EuIr₂Ge₂ in I4/mmm by PBE => theoretical density 12.14 g/cc, average nearest-neighbor distance 2.634 Å, unit-cell parameter a 4.197 Å, unit-cell parameter c 10.58 Å, average distance from the Ir site to its 4 nearest neighbors 2.480 Å; vs observed: a = 4.172, c = 10.543 Å (CeAl2Ga2 type)